Simulation summary

| Crystal | Symmetry | Case | Method | Remark | Result |
|---|---|---|---|---|---|
| SnInSe3 | P-31m, no. 162 | 2D sheet, 2L | HSE06+D3 | - | cleavage energy 0.2 J/m² |
| FeNaCs2H6(11-20) slab | P-3m1, no. 164 | slab thickness = 6.2 Å | DFT-PBEsol | - | distance between the film's outermost nuclei 4.633 Å; shortest distance between two atoms 1.564 Å |
| PdRh7 | Fm-3m, no. 225 | - | vdW-DF-cx | - | density of states within about 0.4 eV of the Fermi level 1.559 states/eV per atom |
| CuAgCs2Br6(100) slab | I4/mmm, no. 139 | slab thickness = 7.4 Å | HISS+SOC | - | calculated smallest direct gap 1.675 eV |
| Cu8Ti(110) slab | I4/mmm, no. 139 | slab thickness = 10.9 Å | DFT (LDA) | doubtful: it includes the strain energy of another functional's geometry | surface energy 1.8 J/m² |
| Cu5Sc5O13 | P1, no. 1 | - | r²SCAN+D3(BJ)-ATM | - | calculated gap between filled and empty levels 0.027 eV |
| fluorite CaF2 | - | Pb atom occupying a Ca lattice site, substituted fraction x = 1/16 | hybrid DFT (HSE06) | - | substitution energy 5.3 eV |
| Al7GaAs8 | Amm2, no. 38 | neutral As vacancy (site 3 of 5), supercell size: 64 atoms | TASK | - | net spin moment of the cell 1 μB; largest spin moment on one atom 0.080 μB |
| Heusler AlCu2Ti | - | Sb atom occupying an Al lattice site, substituted fraction x = 1/8 | DFT (r2SCAN) | doubtful: it includes the strain energy of another functional's geometry | substitution energy 1.6 eV |
| Ni3RuY4(110) slab | P4/mmm, no. 123 | slab thickness = 7.1 Å | DFT-PBEsol | - | work function 3.5 eV |
| chalcopyrite CdGeP2 | I-42d, no. 122 | vanadium atom occupying a Cd lattice site, V doping level: 10% | DFT (r2SCAN) | - | lattice constant a 5.750 Å; lattice constant c 10.78 Å; mean distance from the doped site to its 4 nearest neighbours 2.425 Å; change in volume per atom -0.770 % |
| ZnHgTe2 | I-42d, no. 122 | - | hybrid DFT (HSE06) | - | formation energy -0.4 eV per atom |
| In8PAs7 | Cm, no. 8 | Fe atom occupying an In lattice site (site 5 of 8), substituted fraction x = 1/16 | DFT (r2SCAN) | - | lattice constant a 29.00 Å; lattice constant b 4.273 Å; lattice constant c 7.403 Å; mean distance from the doped site to its 4 nearest neighbours 2.467 Å; change in volume per atom -1.494 % |
| Zr2NiP2 | P63/mmc | (10-10) surface, 13.0 Å film | DFT (LDA) | doubtful: it includes the strain energy of another functional's geometry | surface energy 2.6 J/m² |
| Zn2Hg2S3Te(11-20) slab | P3m1, no. 156 | slab thickness = 8.1 Å | DFT (r2SCAN) | - | surface energy 0.1 J/m² |
| Ni2CoFe(11-20) slab | P-3m1, no. 164 | slab thickness = 4.9 Å | r²SCAN+rVV10 | - | work function 4.4 eV |